Simulation summary

Calculations on Ru4CoAu4 (I4/mmm) with r2SCAN (remark: doubtful: it includes the strain energy of another functional's geometry) yield an excess enthalpy over a mechanical mixture of I4/mmm Ru4Au5 and I4/mmm Ru4Co5 of 127.5 meV per atom.